First-principles data

Crystal, Space group, Case, Functional, Result
orthorhombic W2Re, Fmmm, "biaxial ε_∥ = +1%, (001) plane", SevenNet-l3i5 (machine-learned potential), atomic volume 16.0 Å^3/atom
L12 Fe3Ni, Pm-3m, +0.5% uniaxial strain along [001], PBE, electronic DOS in a window of about ±0.2 eV centered on the Fermi energy 1.291 states/eV per atom; mean Fermi velocity ⟨v_F⟩ 2.785 10⁵ m/s; electron spin polarization in an energy window around E_F -4.44 %; maximum site-projected spin moment 2.121 μ_B
orthorhombic W2MoO9, Cmmm, -, PBE, atomic volume 15.2 Å^3/atom
tetragonal W4Pt3, I4mm, -, PET-OMat-S (machine-learned potential), atomic volume 15.9 Å^3/atom